Calculated properties

We ran r2SCAN+rVV10//rev-vdW-DF2 on the reaction cyclo[CCHCH(O)CHCH]* → cyclo[CCCH(O)CHCH]* + H* on Ru(10-11) (remark: not checked against measurements) and found that its reaction energy (each species adsorbed separately) is 0.17 eV.